| compound | space group | case | functional | result |
|---|---|---|---|---|
| SbSe2 | Cmc21 | - | HSE06, with r²SCAN's spin-orbit correction | calculated cell absorber Eg 0.73 eV |
| MnAl5 | C2/m | (010) surface | r2SCAN meta-GGA | surface formation energy 1.08 J m⁻² |